Simulation summary

crystal & symmetry & method & energy of the first plasmon for the polarisation of highest conductivity or averaged over polarisations [eV] \\
\hline
rhombohedral Sc3Ti2N5 & R-3m & r2SCAN, for the best-conducting or the mean polarisation & 1.81 \\